Q: What does PBEsol give for ordered Mg$_{0.5}$Cd$_{0.5}$HfIr$_2$ in I4$_1$/amd?
A: The ΔH$_f$ is -0.6 eV per atom.

Task: estimate the HSE06 result for TiAlScBeO$_6$ in P2$_1$/c.
Answer: computed band gap 4.5 eV

Q: What does r2SCAN+rVV10 give for the (111) surface of C7H12 in P-1?
A: The surface energy σ is 0.1 J m-2.

Q: What does ensemble Monte Carlo (on r2SCAN's valleys corrected by HSE06) give for platinum(IV) sulfide in P$\bar{3}$m1 (bands: hse06, direction: fastest, kelvin: 300, field: 100, length: 50) (remark: with couplings borrowed from higher states)?
A: The Monte Carlo electron mobility along the field is 230 cm2/V·s.

Q: What does r2SCAN give for NaVO3 in Cc?
A: The r2SCAN electronic dielectric constant is 5.14.

Q: What does HSE06 give for ordered Cu$_3$VSe$_{0.5}$S$_{3.5}$ in R3m?
A: The computed band gap is 1.9 eV.

Q: What does r2SCAN give for Pd$_3$WTa$_4$Se in P4/nmm?
A: The ΔH$_f$ is -0.4 eV per atom.

Q: What does PBEsol give for Bi$_2$NbTi in P4mm?
A: The resistivity of a square wire of width 8 nm at room temperature, including spin-orbit coupling is 30.3 μΩ·cm.

Task: estimate the r2SCAN result for Cu2CdSiP4 in Pc.
Answer: volume per atom 17 Å^3/atom

Task: estimate the r2SCAN result for AlGa$_2$Pd$_2$ in P$\bar{3}$m1.
Answer: ΔH$_f$ -0.6 eV per atom

Task: estimate the HSE06 result for CaTa2O4 in Cmm2.
Answer: computed band gap 2.1 eV

Q: What does r2SCAN+rVV10 give for SnZnHgS$_4$ in I$\bar{4}$?
A: The density ρ is 5.09 g/cm3, the ΔE vs. competing phases is 55 meV/atom and the cohesive energy is 3.11 eV per atom.

Task: estimate the PBEsol result for the (0001) surface of Y2Cu3Zn8Ga6 in R-3m.
Answer: surface energy σ 1.0 J m-2

Q: What does PBEsol give for a Sc$_3$As$_2$Te(01$\bar{1}$2) slab in P$\bar{3}$m1?
A: The work function Φ is 3.7 eV.

Q: What does r2SCAN, from the optical spectrum give for beryllium tetraboride in I4/m?
A: The ω$_p$,intra is 13.52 eV.

Q: What does r2SCAN+rVV10 give for GeSbTe3 in R-3?
A: The net magnetization is 0.0 μB per atom.